Simulation summary

ωB97M-V//r²SCAN+rVV10 predicts that the reaction Sn(Me2amd)2* + 2 F* → Sn vacancy + SnF2(Me2amd)2(g) (Me2amd = N,N'-dimethylacetamidinate) at a top Sn atom (originally bonded to 6 F) on (001) SnF4 (surface unit cell of 1.65 nm²) (remark: not checked against measurements) has a desorption energy (E_des) of the etch product of 4.67 eV. rev-vdW-DF2//r²SCAN+rVV10 gives the reaction Hf(acac)2* + 2 F* → Hf vacancy + HfF2(acac)2(g) at a top Hf atom (originally bonded to 6 F) on (-111) HfF4 (surface unit cell of 1.78 nm²) (remark: not checked against measurements) a desorption energy (E_des) of the etch product of 2.98 eV. HSE06-D3(BJ)//r²SCAN+rVV10 gives the reaction Ga(Me2amd)* + 2 F* → Ga vacancy + GaF2(Me2amd)(g) (Me2amd = N,N'-dimethylacetamidinate) at a top Ga atom (originally bonded to 6 F) on six-coordinated surface site of GaF3(01-12) (surface unit cell of 2.01 nm²) (remark: not checked against measurements) a desorption energy (E_des) of the etch product of 4.82 eV. RPBE//r²SCAN+rVV10 predicts that the reaction Sn(OiPr)4* → Sn vacancy + Sn(OiPr)4(g) at a top Sn atom (originally bonded to 5 O and 1 F) on fluorinated rutile SnO2(110) surface with F coverage of 9.3 nm⁻² (surface unit cell of 1.29 nm²) (remark: not checked against measurements; a state may be metastable; crowded by its periodic images; sensitive to the slab's thickness) has a desorption energy (E_des) of the etch product of -0.97 eV. RPBE//r²SCAN+rVV10 gives the reaction Sr(CO)* + 2 F* → Sr vacancy + SrF2(CO)(g) at a top Sr atom (originally bonded to 7 F) on (111) SrF2 (surface unit cell of 1.29 nm²) (remark: not checked against measurements) a desorption energy (E_des) of the etch product of 4.87 eV. HSE06-D3(BJ)//r²SCAN+rVV10 gives the reaction Sc(py)2* + 3 F* → Sc vacancy + ScF3(py)2(g) (py = pyridine) at a top Sc atom (originally bonded to 6 F) on six-coordinated surface site of ScF3(100) (surface unit cell of 1.62 nm²) (remark: not checked against measurements; a state may be metastable; includes a rearrangement of the surface; the vacancy's form may be peculiar to r2SCAN+rVV10) a desorption energy (E_des) of the etch product of 5.03 eV. ωB97M-V//r²SCAN+rVV10 predicts that the reaction La(tfac)3* + 3 H* (on O) → La vacancy holding 3 H + La(tfac)3(g) (tfac = trifluoroacetylacetonate) at a top La atom (originally bonded to 6 O) on clean (0001)-oriented surface of La2O3 in the hexagonal phase (surface unit cell of 1.20 nm²) (remark: not checked against measurements; crowded by its periodic images) has a desorption energy (E_des) of the etch product of 4.93 eV. RPBE//r²SCAN+rVV10 gives the reaction Hf(py)2* + 4 F* → Hf vacancy + HfF4(py)2(g) (py = pyridine) at a top Hf atom (originally bonded to 6 F) on amorphous HfOF2 (a-HfOF2) (surface unit cell of 1.39 nm²) (remark: not checked against measurements; a state may be metastable; one site of one small amorphous model) a desorption energy (E_des) of the etch product of -0.20 eV. r²SCAN+rVV10 predicts that the reaction Ti(NMe2)3* + F* → Ti vacancy + TiF(NMe2)3(g) at a top Ti atom (originally bonded to 4 O and 2 F) on fluorinated anatase TiO2(101), with 10.3 F per nm² (1.16 nm² cell) (remark: not checked against measurements; a state may be metastable) has a desorption energy (E_des) of the etch product of 3.04 eV. RPBE//r²SCAN+rVV10 gives the reaction ZrH2* + 2 F* → Zr vacancy + ZrH2F2(g) at a top Zr atom (originally bonded to 6 F; already out on the surface, 6.4 Å from its lattice site) on fluorinated (-111) facet of m-ZrO2 carrying 18.0 F per square nanometre (rebuilt surface, 1.33 nm² simulation cell) (remark: not checked against measurements; includes a rearrangement of the surface; the surface has many rebuilt forms, and lower ones may exist; the surface is metastable, as it has a lower form) a desorption energy (E_des) of the etch product of 0.36 eV. RPBE//r²SCAN+rVV10 gives the reaction Al(CH3COO)* + 2 F* → AlF2(CH3COO)(g) at the added Al atom (originally bonded to 5 F) on α-AlF3(01-12) + 1 AlF3 (surface unit cell of 1.92 nm²) (remark: not checked against measurements; a state may be metastable) a desorption energy (E_des) of the etch product of 1.64 eV. ωB97M-V//r²SCAN+rVV10 gives the reaction Co(NH3)2* + 2 Cl* → CoCl2(NH3)2(g) at the added Co atom (originally bonded to 4 Cl) on CoCl2(10-14) slab with one more CoCl2 unit (surface unit cell of 1.49 nm²) (remark: not checked against measurements; another spin state is close in energy) a desorption energy (E_des) of the etch product of 1.86 eV.